1. Ca₆N₂SiSn in Fm3̄m: MACE-MPA-0 (machine-learned potential) shear modulus (Hill average) 31.45 GPa, Young's modulus (Hill average) 76.70 GPa, elastic constant C11 77.75 GPa, elastic constant C12 29.48 GPa, elastic constant C44 37.54 GPa, Poisson's ratio (Hill average) 0.220
2. GeSi₇ in P4̄m2: PET-OMat-S (machine-learned potential) shear modulus (Hill average) 58.76 GPa, Young's modulus (Hill average) 142.8 GPa, elastic constant C11 171.5 GPa, elastic constant C12 26.84 GPa, elastic constant C13 53.55 GPa, elastic constant C33 142.1 GPa